First-principles data

| formula | space group | case | functional | result |
|---|---|---|---|---|
| NiPtFe₄ | - | (110) film, about 8 Å thick (on the ordered crystal's own axes), with Ru for the outermost Fe | PBEsol+DMFT | largest lasting moment of a d shell in the paramagnet 1.958 μB; largest instantaneous moment of a d shell 2.475 μB; mass enhancement of the quasiparticles 2.893 |
| NiIrCaP₂ | I4̄m2 | C replacing P, 1 in 10 | PBEsol+DMFT | largest lasting moment of a d shell in the paramagnet 0.073 μB; largest instantaneous moment of a d shell 0.975 μB |